Simulation summary

At the r2SCAN+rVV10 level, Ca₄NaKRb₂I₁₂ (C2/m) shows a computed band-gap energy of 4.32 eV.